[a collision-limit estimate on r²SCAN-D4//PBE0-D3(BJ)] gas-phase reaction In(OAc)3 → In(OAc)2 + OAc (remark: not checked against measurements): log10 of an upper bound on the high-pressure rate constant in s⁻¹ (200 °C) = -20.2, log10 of an upper bound on the high-pressure rate constant in s⁻¹ (300 °C) = -13.1, log10 of an upper bound on the high-pressure rate constant in s⁻¹ (400 °C) = -8.1
[r2SCAN meta-GGA] cubic carbon (space group Fd-3m, #227), point defect Ni_C, charge state +2: distance from Ni to C (the 4 nearest C) = 1.77 Å, stretching force constant between Ni and C (the 4 nearest C) = 21.5 eV/Å²
[ωB97M-V/C-PCM//B3LYP-D4] the aqueous cleavage of the Si-O bond of SiF3-OSiH3 (a cluster model of SiO2) by acid hydrolysis with H3O⁺, 4 further explicit waters, etchant at 1 mol/L, associative path (remark: this method missed its lab check; probably too high, as the hydronium must stay beside the bond): Gibbs energy of the reactant complex relative to the separated reactants (25 °C) = 33.8 kJ/mol, Gibbs energy of the first transition state relative to the separated reactants (Si-O forms, 25 °C) = 52.9 kJ/mol, Gibbs energy of the first intermediate relative to the separated reactants (adduct, 25 °C) = 51.1 kJ/mol, Gibbs energy of the second transition state relative to the separated reactants (2 H transfers, 25 °C) = 68.6 kJ/mol, Gibbs energy of the second intermediate relative to the separated reactants (adduct, 25 °C) = 53.5 kJ/mol, Gibbs energy of the third transition state relative to the separated reactants (Si-O breaks, 25 °C) = 59.0 kJ/mol
[HSE06 on r²SCAN geometries] amorphous In-Ga-Zn oxide (In:Ga:Zn = 1:2:1), O atom (bonded to 3 Ga and 1 Zn; to 2 Ga and 1 Zn without the defect; 2.38 Å from the defect) at interstitial H (charge -1; as H on metal; nearest metals Ga at 1.6 Å, Zn at 2.1 Å, In at 2.8 Å, Zn at 3.0 Å and Zn at 3.2 Å) (remark: such values missed their lab check; a learned potential made the glass; usually not the lowest form at this charge): quadrupole coupling C_Q of ¹⁷O = 2.32 MHz
[harmonic transition-state theory on optB88-vdW//rev-vdW-DF2] the reaction Ir(EtCp)(chd)* + H* → Ir(chd)* + EtCpH* on Ir(211), EtCpH: 1-ethylcyclopentadiene, chd: 1,3-cyclohexadiene (remark: the same calculation in rev-vdW-DF2 missed its lab check on barriers; close to its periodic image, so may depend on the cell's size; a lower path, on which other bonds change too, may exist; a much lower path may exist; only an estimate, as no saddle converged): log10 of the backward rate constant in s⁻¹ (300 °C, per site at unit coverages) = -14.3
[r²SCAN+rVV10//rev-vdW-DF2] surface-bound CH3CH2CH2CH2 on (210)-oriented TiSi (silicon termination, axial lengths b < c < a) (remark: the same calculation in rev-vdW-DF2 missed its lab check): formation energy (against CH4(g) and H2(g)) = 2.39 eV
[r²SCAN with half a core hole] amorphous In-Ga-Zn oxide (In:Ga:Zn = 2:3:1), O atom (of a hydroxyl; neighbours Ga at 1.86 Å (which has 4 O), In at 2.11 Å (6 O); H at 1.023 Å; 1.02 Å from the defect) at interstitial H (charge +1; as a hydroxyl; nearest metals Ga at 2.3 Å, In at 2.6 Å, In at 2.7 Å, In at 2.9 Å and In at 2.9 Å) (remark: such values missed their lab check; a learned potential made the glass): shift of the onset of the O K-edge absorption (relative to the same atom without the defect) = 1.33 eV, shift of the centroid of the O K-edge absorption (relative to the same atom without the defect) = 1.39 eV
[RPBE ΔSCF on r²SCAN+rVV10 geometries] Ru(0001), with a quarter layer of O in hcp hollows (2×2), C atom (in C9H15Pt; bonded to 3 H and Pt; one of 3 alike) of the adsorbed product of the step Pt(MeCp)Me3 → C9H15Pt* + H* (Pt(MeCp)Me3 dissociates at a C-H bond of the ring's methyl), coverage 0.99 per nm² (remark: not checked against measurements; the product may have lower forms; a charge-transfer final state, so the main line may lie higher): core-level C 1s binding-energy shift (relative to C bonded to 3 H and Pt in gaseous Pt(MeCp)Me3, after adding the adsorbate-free surface's work function) = -0.15 eV
[DD-PBE0 on HSE06 geometries] rock-salt magnesium oxide, Ti_Mg-V_O associate, charge 0, spin 1, about C4v symmetry, nucleus: Mg with 5 O at 2.09 to 2.11 Å, 4.08 Å from the atom with the most spin: quadrupole coupling eQVzz/h of ²⁵Mg = 1.59 MHz, net spin on the atom (in its Voronoi cell) = -0.035 electrons
[HSE06 on r²SCAN geometries] amorphous In-Ga-Zn oxide (In:Ga:Zn = 3:1:1), O atom (bonded to 3 In; 3.30 Å from the defect) at an O vacancy (charge +2; the missing O was bonded to 4 In; nearest metals In at 2.2 Å, In at 2.5 Å, In at 2.6 Å, In at 2.7 Å and In at 3.1 Å) (remark: such values missed their lab check; a learned potential made the glass): quadrupole coupling C_Q of ¹⁷O = 5.52 MHz
[r²SCAN+rVV10//rev-vdW-DF2] CH3* dissociating into CH2* and H* on Al/Rh-terminated RhAl (110) precovered with 7.9 CH3 per square nanometre, slab area 1.01 × 10⁻¹⁴ cm² per cell (remark: the same calculation in rev-vdW-DF2 missed its lab check on clean surfaces' barriers): activation barrier from the adsorbed reactant = 0.86 eV, reverse activation barrier from the separately adsorbed products = 0.78 eV, energy of the transition state less that on the clean surface, both relative to the gas = 0.95 eV
[HSE06 hybrid DFT] monoclinic gallium(III) oxide, Be_Ga-Ge_Ga associate, most stable geometry for each charge state (remark: the supercell may bias an open shell's anisotropy; not checked against measurements): slope of the formation energy with tensile biaxial strain in the (001) plane (charge +1, Fermi level at the valence band top) = 148 meV/%, slope of the formation energy with tensile strain under uniaxial stress along [100] (charge +1, Fermi level at the valence band top) = 22 meV/%